Calculated properties

| formula | case | method | remark | result |
|---|---|---|---|---|
| aqueous cleavage of the Hf-O bond of Hf(OH)3-OTi(OH)3 (a cluster model of doped or mixed HfO2) by H3PO4 | 3 further explicit waters, etchant at 1 mol/L, a path on which the metal first binds the new group | LC-ωPBE-D3(BJ)/SMD//B3LYP-D4 | this method missed its lab check; includes the metal's uptake of water; the metal may hold too few waters; forms with a further bridge, which can be much lower, were left out | ΔGRC relative to isolated reactants (T = 25 °C) -79.5 kJ/mol; G_rel of the 1st TS (forming Hf–O bond, 25 °C, zero at separated reactants) -30.0 kJ/mol; free energy of intermediate 1 (bond not yet cleaved, new ligand other than water bound to the metal) at 25 °C with respect to the separated reactants -106.9 kJ/mol; free energy of the second transition state (2 hydrogen transfers) with respect to the isolated reactants at 25 °C -53.7 kJ/mol; ΔG(separated reactants → Int2) at 25 °C, with the bond still intact and a new ligand other than water on the metal -88.1 kJ/mol; Gibbs free energy of TS3 (Hf-O bond cleavage) relative to the separated reactants at 25 °C -25.8 kJ/mol |
| a-In–Ga–Zn–O with cation ratio In:Ga:Zn = 4:1:1 | H atom (neighbours In at 2.09 Å (which has 5 O), In at 2.18 Å (5 O), In at 2.18 Å (5 O); nearest O at 2.39 and 2.59 Å) at an O vacancy holding two H (charge 0; as two H on metals; the missing O was bonded to 3 In and 1 Ga; nearest metals In at 2.2 Å, In at 2.2 Å, In at 2.2 Å, Ga at 2.3 Å and In at 3.1 Å) | r2SCAN | such values missed their lab check, which had only other elements; a learned potential made the glass | NQCC C_Q for ²H -0.016 MHz; quadrupolar asymmetry parameter ηQ 0.77 |